First-principles data

Ag2CdSnSeS3 (space group Cm), Pt_Ag by the study of a defect (r²SCAN+rVV10, along one configuration coordinate) → width of the defect's emission band at half its height, at 300 K 0.26 eV, defect's Huang-Rhys factor 11.5